First-principles data

HfZr2C3 in P3m1, -0.8% equibiaxial strain in (0001); HSE06; theoretical minimum direct band gap 0.876 eV; energy difference ΔE with respect to the unstrained lattice 1.673 meV/atom; direction-averaged in-plane stress σ_ip (positive for tension) -2.088 GPa
BaPdO3 in C2/m; PBEsol; static dielectric constant 19
Ti3Co2Ir3 in P-62m, uniaxial strain ε = -3.6% along [0001]; CHGNet 0.3.0 (machine-learned potential); cell volume per atom 14 Å³/atom
NbW3 in Immm; PBEsol+DMFT; largest local d moment surviving at long times in the paramagnet 0.000 μB; largest instantaneous d-shell magnetic moment 1.700 μB; quasiparticle mass enhancement 1.019
Ta4RhAu3 in I4/mmm; r2SCAN; lowest zone-centre optic mode frequency (negative when imaginary) 44.74 1/cm
V7Al in Cmmm; PET-OMat-S (machine-learned potential) (remark: without LO-TO splitting); highest-frequency Γ mode without LO–TO splitting 385 1/cm
Ta2VGeSi5 in C2; PET-OMat-S (machine-learned potential); bulk elastic modulus 173 GPa
YAlI4 in C2/m, at the lattice parameters of YGaI4; rev-vdW-DF2; theoretical VBM–CBM gap 0.4 eV
Cd2ZnTe3 in P3m1; r2SCAN; lowest zone-centre optic mode frequency (negative when imaginary) 27.34 1/cm; mean κ_lat (T = 300 K) 4.518 W m⁻¹ K⁻¹; basal-plane (⊥ c) lattice thermal conductivity at room temperature 4.467 W m⁻¹ K⁻¹; c-axis κ_lat at room temperature 4.620 W m⁻¹ K⁻¹; isotopically pure lattice thermal conductivity κ_pure at room temperature, averaged over x, y and z 4.601 W m⁻¹ K⁻¹
HfMo3 in P4/mmm; PBEsol (remark: without LO-TO splitting); highest-frequency Γ mode without LO–TO splitting 245 1/cm
NbZr2CN2 in Imm2; TM; cell volume per atom 12 Å³/atom
LaRu2Sb2 in I4/mmm; PBEsol; c33 179.1 GPa; c44 54.10 GPa; Drude ħω_p (rms average over x, y and z) 3.503 eV; Drude plasma frequency for light polarized in the basal plane 2.689 eV; bare c-axis plasma frequency ω_p,c 4.728 eV; ρ_0λ averaged over transport directions 18.62 10⁻¹⁶ Ω m²